Computed values

* FeCo$_4$Sn$_5$ (P4/mmm, tetragonal): r2SCAN cell volume per atom 15.4 Å³ per atom
* Ba$_3$Mg$_4$Zn$_2$Sb$_6$ (P31m, trigonal), -0.8% uniaxial strain along [11-20]: PET-MAD-S 1.6 (machine-learned potential) strain energy E$_s$ 0.395 meV per atom, uniaxial normal stress (compression negative) -0.499 GPa